r²SCAN gives Sr2SnS4 in No. 40 (+2% axial strain along [100] at fixed cross-section) an electron effective mass of 0.46 electron masses.